First-principles data

We ran PBEsol on Al2Sc4InGaN8 (Cmmm) and found that its conduction-band effective mass is 0.26 m_0. When ScInGe2O7 (C2) is calculated with PBEsol, the conduction-band effective mass is 0.37 m_0. When WMoO6 (Pm) is calculated with rVV10 (remark: doubtful), the conduction-band effective mass is 0.85 m_0. We ran PBE on Cu3In2AlO6 (C2/m) and found that its conduction-band effective mass is 0.51 m_0. We ran LDA on K2PdCl4 (P4/mmm) and found that its conduction-band effective mass is 0.93 m_0. We ran PW91 on Pb3S2Se (C2/m) (remark: doubtful) and found that its conduction-band effective mass is 0.14 m_0. We ran PBE+D3(BJ) on a 2D sheet of InGa3Se4 (Cm) (1 layer thick) and found that its conduction-band effective mass is 0.16 m_0. We ran GLLB-SC on SnSSe (Pm) and found that its conduction-band effective mass is 0.59 m_0. We ran LDA on MgZnSn2O6 (R3) and found that its conduction-band effective mass is 0.22 m_0. When KNaLa2Ti4O12 (Imm2) is calculated with SCAN (remark: doubtful), the conduction-band effective mass is 0.97 m_0. We ran revPBE+D3(BJ) on NaLiH4N2 (Fdd2) and found that its conduction-band effective mass is 0.46 m_0. When InGaSc2O6 (Cm) is calculated with PBE, the conduction-band effective mass is 0.39 m_0. We ran rSCAN on Cu4Mn2SiGeS8 (Pm) (remark: doubtful) and found that its conduction-band effective mass is 1.16 m_0. When a 2D sheet of Hf4ZrSe10 (C2/m) (1 layer thick) is calculated with r2SCAN+D3(BJ) (remark: doubtful), the conduction-band effective mass is 0.38 m_0. We ran PBE on YInGaAlN4 (Cm) and found that its conduction-band effective mass is 0.19 m_0. When GaAl2InO6 (R3) is calculated with PBEsol, the conduction-band effective mass is 0.29 m_0. We ran AM05 on HfSnSe2S2 (Cm) (remark: doubtful) and found that its conduction-band effective mass is 0.44 m_0. When Na2LiN3C3O3 (Cm) is calculated with SCAN, the conduction-band effective mass is 0.64 m_0. When SrZrO2 (R3m) is calculated with r2SCAN, the conduction-band effective mass is 1.02 m_0. When YScIn4Al2N8 (Fmm2) is calculated with PBE, the conduction-band effective mass is 0.11 m_0. When spinel CdIn2O4 (Fd-3m) is calculated with PBE, the conduction-band effective mass is 0.15 m_0. When rock salt LiH is calculated with PBEsol, the conduction-band effective mass is 0.27 m_0. When AlGaS3 (R3c) is calculated with PBE, the conduction-band effective mass is 0.16 m_0. When HfZrSe4 (C2/m) is calculated with LDA (remark: doubtful: the gap is so narrow that the bands may be inverted), the conduction-band effective mass is 0.39 m_0.